Computed values

Within RPBE, the Au vacancy on Au-terminated fluorite AuAl2(100) (ideal bulk truncation, energetically most favorable termination) (remark: not checked against measurements; its lowest form is 2 × Au vacancy plus Au on Al's site plus Al adatom; this ideal face wouldn't be stable in equilibrium) is found to have an effective energy of formation at 300 °C with respect to the bulk stoichiometric crystal of 0.31 eV.
the ruthenium vacancy on the Al/Ru-terminated (103) face of Ru2Al3 in the Os2Al3 structure (ideal bulk truncation, energetically most favorable termination) was studied in RPBE (remark: not checked against measurements; uses lower magnetic states in which it wasn't relaxed), where its effective energy of formation at 300 °C with respect to the bulk stoichiometric crystal equals 0.27 eV.
the Si adatom on Si-terminated C54 TiSi2(111) (top atoms shifted to the lowest form found in the cut's own cell, with a the shortest axis and c the longest) was studied in r²SCAN (remark: not checked against measurements), where its effective energy of formation at 300 °C with respect to the bulk stoichiometric crystal equals 0.76 eV.
the Cu adatom on Al-terminated θ-CuAl2(211) (ideal bulk truncation, energetically most favorable termination) was studied in RPBE (remark: not checked against measurements; this ideal face wouldn't be stable in equilibrium), where its effective energy of formation at 300 °C with respect to the bulk stoichiometric crystal equals 0.03 eV.